First-principles data

[HSE06] lithium cesium iodide Li2CsI3 (P-4m2, tetragonal), at 4 GPa: cell volume per atom = 31.7 Å³ per atom
[r2SCAN] tantalum palladium ruthenium silicide Ta2PdRu5Si4 (I4/mmm, tetragonal) (remark: doubtful): alloy formation enthalpy from the P4/mmm parent compounds TaRu3Si2 and TaPd3Si2 = -1.779 meV per atom